formula, space group, method, remark, ΔE_NH* − ΔE_NH2* calculated with RPBE [eV]
Zr4AlSi, I422, RPBE, −0.49 eV and +0.17 eV on other faces, -0.40